Calculated properties

| compound | space group | theory | remark | ΔH<sub>mix</sub> relative to P<sub>2</sub>Se<sub>3</sub> (C2/m) and As<sub>2</sub>Se<sub>3</sub> (C2/m) [meV atom⁻¹] |
|---|---|---|---|---|
| AsPSe3 | C2/m | rev-vdW-DF2 | doubtful: the cell and its end members may not have kept one structure | 7.067 |
| As3PSe6 | Cm | HSE06+D3 | doubtful: the cell and its end members may not have kept one structure | 6.787 |